First-principles data

Zn8AuP15 (P1)
functional: AM05
calculated gap between the highest occupied and lowest unoccupied levels: 0.000 eV

orthorhombic CaAgAsO4 (Cmcm), Ge at the As position, 1 out of 4
functional: r2SCAN
calculated gap between the highest occupied and lowest unoccupied levels: 0.000 eV

tetragonal Ga2PAs (P-4m2), neutral As vacancy, 32-atom supercell
functional: PBEsol
calculated gap between the highest occupied and lowest unoccupied levels: 0.000 eV

Zr3Au2Al (Fd-3m), Li substituting for Au, 1 in 8
functional: r²SCANh
remark: doubtful: the moment doesn't fit the electron count, so bands are partly filled on this k-mesh
calculated gap between the highest occupied and lowest unoccupied levels: 0.000 eV
net spin magnetic moment per cell: 0.750 μ_B
largest on-site spin moment: 0.235 μ_B

SrRu2O6 (P-31m)
functional: OFR2
calculated gap between the highest occupied and lowest unoccupied levels: 0.000 eV

W2Se3Te, two-dimensional structure
functional: LDA (VWN)
calculated gap between the highest occupied and lowest unoccupied levels: 0.042 eV

trigonal HgZnTe2 (mercury zinc telluride) (P3m1), Cl at the Te position (next to 4 Hg), 1 out of 16
functional: LDA
calculated gap between the highest occupied and lowest unoccupied levels: 0.000 eV

monoclinic In2Ga8P5Sb5 (Cm), Pb at the In position (next to 2 P and 2 Sb), 1 out of 4
functional: BEEF-vdW
calculated gap between the highest occupied and lowest unoccupied levels: 0.000 eV

monoclinic Ba2LaNbO6 (barium lanthanum niobium oxide) (C2/m), Zn at the Nb position, 1 out of 4
functional: RS-DDH
calculated gap between the highest occupied and lowest unoccupied levels: 0.000 eV
largest on-site spin moment: 0.191 μ_B

Tl2MnCl2Br4 (I4/mmm), neutral Cl-on-Mn antisite, 36-atom cell
functional: r²SCAN+rVV10
remark: doubtful: the cell's symmetry or starting geometry may have kept it from a lower structure
calculated gap between the highest occupied and lowest unoccupied levels: 0.000 eV

orthorhombic SiGe (Cmc21), Bi at the Ge position (next to 3 Ge and 1 Si), 1 out of 18
functional: PBEsol
calculated gap between the highest occupied and lowest unoccupied levels: 0.000 eV

monoclinic Cd4Hg4S5Te3 (Pm), Bi at the Te position (site 1 of 3), 1 out of 6
functional: HSE03
calculated gap between the highest occupied and lowest unoccupied levels: 0.000 eV

monoclinic Hg7SeTe6 (Cm), Sb at the Te position (site 2 of 6), 1 out of 18
functional: HSE06
calculated gap between the highest occupied and lowest unoccupied levels: 0.000 eV

kesterite Cu2ZnGeTe4, Na at the Ge position, 1 out of 4
functional: HSE06
calculated gap between the highest occupied and lowest unoccupied levels: 0.000 eV

Ga3Al5Sb8 (R3m), Si substituting for Ga (site 2 of 3), 16.7% Si
functional: r2SCAN
calculated gap between the highest occupied and lowest unoccupied levels: 0.000 eV

orthorhombic W2VReS8 (tungsten vanadium rhenium sulfide) (Pmm2), neutral W vacancy (site 2 of 2), 24-atom supercell
functional: LDA
calculated gap between the highest occupied and lowest unoccupied levels: 0.000 eV

tetragonal magnesium acetylide (MgC2) (P42/mnm), Sn at the Mg position, 1 out of 8
functional: RS-DDH
calculated gap between the highest occupied and lowest unoccupied levels: 2.039 eV

2H-silicon carbide, Rh at the Si position, 1 out of 36
functional: TPSSh
calculated gap between the highest occupied and lowest unoccupied levels: 0.000 eV

orthorhombic Cs2GeP2 (Ibam), Sb at the Ge position, 1 out of 6
functional: DD-r²SCANH
calculated gap between the highest occupied and lowest unoccupied levels: 1.131 eV
net spin magnetic moment per cell: 1 μ_B
largest on-site spin moment: 0.125 μ_B

orthorhombic Sc4InAlN6 (scandium indium aluminum nitride) (Pmm2), C at the N position (site 1 of 6), 1 out of 24
functional: r²SCAN+D3(BJ)
calculated gap between the highest occupied and lowest unoccupied levels: 0.117 eV

HfS3 (P21/m), Zn substituting for S (site 2 of 3), 1 in 24
functional: PBE0
calculated gap between the highest occupied and lowest unoccupied levels: 1.646 eV

rhombohedral Mg2IrInO6 (magnesium iridium indium oxide) (R3), Ni at the Ir position, 1 out of 4
functional: PBEsol
remark: not the ground state
calculated gap between the highest occupied and lowest unoccupied levels: 0.000 eV

orthorhombic CZTS (Cu2ZnSnS4) (Pmn21)
functional: r²SCAN50
calculated gap between the highest occupied and lowest unoccupied levels: 3.960 eV

tetragonal KMoPO5Cl (P4/nmm), Si at the P position, 1 out of 4
functional: HISS
calculated gap between the highest occupied and lowest unoccupied levels: 0.128 eV
net spin magnetic moment per cell: 3 μ_B

La2FeAlO6 (I4/m), Zn substituting for Fe, 1 in 4
functional: PBEsol
remark: not the ground state
calculated gap between the highest occupied and lowest unoccupied levels: 0.068 eV

tetragonal MgCd6ZnSe8 (magnesium cadmium zinc selenide) (P-42m), Sb at the Se position (next to 3 Cd and 1 Mg), 1 out of 16
functional: HSE06
calculated gap between the highest occupied and lowest unoccupied levels: 0.000 eV

monoclinic Ti3Ni4Si4 (titanium nickel silicide) (C2/m)
functional: PBEsol
calculated gap between the highest occupied and lowest unoccupied levels: 0.000 eV

RbNaPb2As2 (P3m1), Sb substituting for Pb (site 2 of 2), 1 in 8
functional: HSE06
calculated gap between the highest occupied and lowest unoccupied levels: 0.000 eV

trigonal Hf3Sn2S2Se8 (P-3m1)
functional: rVV10
calculated gap between the highest occupied and lowest unoccupied levels: 0.150 eV

chalcopyrite cadmium germanium phosphide, Fe at the Ge position, 1 out of 8
functional: LDA
calculated gap between the highest occupied and lowest unoccupied levels: 0.099 eV

Ge (P-3m1), Pd substituting for Ge, 1 in 36
functional: PBEsol
calculated gap between the highest occupied and lowest unoccupied levels: 0.000 eV

rhombohedral Sr2PAt (R-3m), neutral At-on-Sr antisite, 28-atom supercell
functional: PBEsol
calculated gap between the highest occupied and lowest unoccupied levels: 0.000 eV